SnGe2SSe2 (#156), bismuth substitutional on sulfur, site fraction 1/4 by DFT (PBEsol) -> energy of substitution 1.75 eV
In6PAs3Sb2 (P3m1), Sn substituting for In (site 1 of 6), 1 in 18 by DFT (r2SCAN) (remark: doubtful: it includes the strain energy of another functional's geometry) -> energy of substitution 0.85 eV
3C-SiC (#216), boron substitutional on silicon, site fraction 1/16 by PET-OMat-S (machine-learned potential) -> energy of substitution 2.09 eV
calcite-type ScBO3, germanium substitutional on boron, site fraction 1/8 by MACE-MPA-0 (machine-learned potential) -> energy of substitution 3.66 eV
ZrCl3 (#193), hafnium substitutional on zirconium, site fraction 1/6 by r2SCAN+D3(BJ) -> energy of substitution 0.23 eV
Li3Cl2Br (P3m1), S substituting for Br (site 2 of 2), 1 in 8 by DFT (PBE) -> energy of substitution 2.88 eV
ordered ReS1.5Se0.5 (#6), bismuth substitutional on selenium, site fraction 1/4 by DFT (LDA) (remark: doubtful: it includes the strain energy of another functional's geometry) -> energy of substitution 0.76 eV
VTiSiGe (#25), silver substitutional on titanium (next to 4 Ge, 2 Si and 6 Ti), site fraction 1/8 by DFT (PBE) (remark: doubtful) -> energy of substitution 2.12 eV
Hg2MnS3 (#119), phosphorus substitutional on sulfur (next to 2 Hg and 2 Mn), site fraction 1/12 by DFT (PBEsol) -> energy of substitution 1.25 eV
CuZr2 (I4/mmm), Au substituting for Cu, 1 in 9 by PET-OMat-S (machine-learned potential) -> energy of substitution -0.81 eV
Sc2GaInN4 (#156), silicon substitutional on gallium, site fraction 1/4 by DFT (PBEsol) (remark: doubtful) -> energy of substitution -0.16 eV
PtBaSi3 (#107), potassium substitutional on barium, site fraction 1/5 by PET-OMAD-S (machine-learned potential) -> energy of substitution 1.83 eV